Crystal	Space group	Functional	E_form [eV/atom]	experiment
AgPb3Se3Br	Pm-3m	r2SCAN+rVV10	-0.5	-
CaFe2(CO3)4	R-3	r2SCAN+U	-1.8	-
Mo7B2	C2/m	DFT (r2SCAN)	-0.1	-
CaV2O6	Cmce	r2SCAN+rVV10	-2.8	CaV2O6 (C2/m): formation enthalpy -2330 kJ/mol (298 K)
SrLa3SbSe4	R3	DFT (r2SCAN)	-2.1	-
Li5BiO	P21/c	DFT (r2SCAN)	-1.2	-
TbTiVN4	Cmc21	DFT (r2SCAN)	-1.4	-
La2NiO5	C2/m	r2SCAN+U	-2.6	-
Y2ScZrO5N	P-6m2	DFT (r2SCAN)	-3.5	-
NbWO4	P2/c	r2SCAN+U	-2.5	-
ZnFeAl2Te6	P1	r2SCAN+rVV10	-0.3	-
MnAl2VSe5	Pm	DFT (r2SCAN)	-1.0	-
MgNiFeSnSe4	P-4m2	r2SCAN+rVV10	-0.6	-
Sn2NbTe6	Pc	r2SCAN+rVV10	-0.3	-
Hf3S5	I41/a	r2SCAN+rVV10	-1.8	-
Fe3H	I4/mmm	DFT (r2SCAN)	0.0	-
Ge2Sb4Te3	P-3m1	r2SCAN+D4	0.0	-
InRhVO6	Cmcm	DFT (r2SCAN)	-1.8	-
Mg4Ni2MnO8	Pmmn	r2SCAN+U	-2.4	-
Ru2Ge	Pnma	DFT (r2SCAN)	-0.1	-
MnCo3	Pm-3m	DFT-PBEsol	0.0	-
W2MoN5	Cm	DFT (r2SCAN)	-0.4	-
Sn3VO5	P21/c	r2SCAN+U+rVV10	-1.8	-
Sc2B3N5	P21	DFT (r2SCAN)	-1.6	-